Calculated properties

A Ga atom (bonded to 5 O at 1.86 to 2.18 Å) in amorphous InGaZnO4 (cooled at 270 K/ps) (defect-free, quenched sample 5) was studied in r2SCAN meta-GGA (remark: such values missed their lab check; a learned potential made the glass), where its quadrupole interaction constant C_Q of the ⁷¹Ga nucleus equals 24.7 MHz and its η (EFG) equals 0.47.